First-principles data

formula; space group; system; theory; remark; formation energy per atom [eV/atom]; experiment
monoclinic WHfO₅; C2/m; Cm ordering, 86% unlike pairs; r2SCAN meta-GGA; doubtful: it includes the strain energy of another functional's geometry; -2.92; -
orthorhombic ordered Cd₀.₅Zn₀.₅O; Pmc2₁; P1 ordering, 67% unlike pairs; DFT (PBEsol); -; -1.25; -
monoclinic Cu₅Ni₃; P2/m; -; SevenNet-0 (machine-learned potential); -; 0.03; -
SnC; P63mc; started as P63mc (form 1); PET-MAD-S 1.6 (machine-learned potential); -; 0.73; -
orthorhombic AlMnTl₂O₄; Imma; -; PBE+U; -; -1.69; -
hexagonal Bi₂Co₃Cr₃; P6̄m2; -; DFT (PBE); -; 0.48; -
SnSiO4; P21; -; MACE-MPA-0 (machine-learned potential); -; -2.23; -
PbFe3Mn4O12; R-3; -; PBE+U; -; -1.70; -
hexagonal Sn₂N₂S; P6₃/mmc; -; r2SCAN meta-GGA; -; 0.15; -
hexagonal ordered Pt₂Ge₁.₅Si₁.₅; P6̄m2; -; rSCAN; doubtful: it includes the strain energy of another functional's geometry; -0.37; -
monoclinic ordered Sn₀.₆₂₅Ge₀.₃₇₅O; Cm; -; r2SCAN meta-GGA; doubtful: it includes the strain energy of another functional's geometry; -1.22; -
trigonal Al₅InN₆; P31m; -; MACE-MPA-0+D3(BJ) (machine-learned potential); -; -1.29; -
orthorhombic BAlNP; Pmc2₁; -; MACE-MPA-0 (machine-learned potential); -; -0.57; -
trigonal GaAuSe₂; P3m1; -; DFT (PBE); -; -0.24; -
CuAuTe; Cmcm; -; DFT (PBEsol); -; 0.11; -
orthorhombic Sn₂Ag₃Pd₃; Pmm2; -; MACE-MPA-0 (machine-learned potential); -; -0.25; -
VZrS4; P2/m; -; PBE+D3(BJ); -; -1.25; -
rhombohedral sodium niobate; R3c; -; DFT-LDA; doubtful: it includes the strain energy of another functional's geometry; -2.86; NaNbO3 (rhombic, Pbcm): formation enthalpy -1325 kJ/mol, or -2.747 eV/atom (298 K)
trigonal Al₇Ir₃MoW; P312; -; r2SCAN meta-GGA; doubtful: it includes the strain energy of another functional's geometry; -0.36; -
CoInSn2; P-6m2; -; DFT (PBEsol); -; 0.00; -
ZrCrN2; P-3m1; -; r2SCAN meta-GGA; not the ground state; -1.09; -
monoclinic NiFe₅Mn₂B₄; Pm; -; DFT-LDA; -; -0.40; -
tetragonal NiPtZrSi₂; I4̄m2; -; DFT (PBE); -; -0.85; -
cubic ordered Si₀.₁₂₅Ge₀.₈₇₅; P4̄3m; -; MACE-MPA-0 (machine-learned potential); -; 0.00; -
Ni2CuAs; P-3c1; -; DFT (PBE); -; -0.08; -
monoclinic Zr₂SrPbO₆; Cm; -; MACE-MPA-0 (machine-learned potential); -; -2.98; -
rhombohedral Al₄RhPt₃; R3; -; DFT (PBE); -; -0.99; -
tetragonal Ba₂O₃; I4₁md; -; r2SCAN meta-GGA; -; -2.27; -
tetragonal ordered Hg₀.₅Zn₀.₅S₀.₅Se₀.₅; P4/mmm; -; r2SCAN meta-GGA; -; -0.26; -
hexagonal BiIn₇; P6̄m2; -; DFT (PBEsol); -; 0.02; -
trigonal ordered PtS₀.₅Se₁.₅; P3m1; -; DFT (PBE); doubtful: it includes the strain energy of another functional's geometry; -0.34; -
cubic AlCuPt; F4̄3m; -; PET-OMat-S (machine-learned potential); -; -0.29; -